monoclinic HfO2 (space group P21/c), Nb on Hf's site next to Sr on Hf's site, charge -2, spin 1/2, about C1 symmetry, nucleus: O with 1 Hf at 1.98 Å, 1 Nb at 1.99 Å and 1 Sr at 2.43 Å, 1.99 Å from the atom with the most spin by HSE06 → isotropic ¹⁷O hyperfine constant A$_{iso}$ 3.77 MHz, ¹⁷O anisotropic HFCC A$_{aniso}$ (A∥ = A$_{iso}$ + 2A_aniso) -5.43 MHz, N↑ − N↓ in the atom's Voronoi cell 0.044 electrons, integrated p spin density inside the atomic PAW sphere 0.011 electrons
alpha-Al2O3 (space group R-3c), Ca on Al's site next to interstitial Cu, charge +1, spin 1/2, about C1 symmetry, nucleus: O with 4 Al at 1.93 to 2.10 Å and 1 Cu at 2.02 Å, 2.02 Å from the atom with the most spin by HSE06 → isotropic ¹⁷O hyperfine constant A$_{iso}$ -12.6 MHz, ¹⁷O anisotropic HFCC A$_{aniso}$ (A∥ = A$_{iso}$ + 2A_aniso) -6.64 MHz, ¹⁷O quadrupole coupling constant 1.94 MHz, asymmetry parameter of the electric-field-gradient (EFG) tensor 0.35, N↑ − N↓ in the atom's Voronoi cell 0.030 electrons, s-orbital spin population in the atom's PAW sphere 0.002 electrons